DFT results

Q: What does HSE06@PBE give for the (11-20) face of Cd2SeTe in #156 (6.8 Å film)?
A: The electron affinity (EA) is 3.79 eV.

Task: estimate the AM05 result for the (10-10) face of Ba3BiN in #194 (13.5 Å film).
Answer: electron affinity (EA) 1.70 eV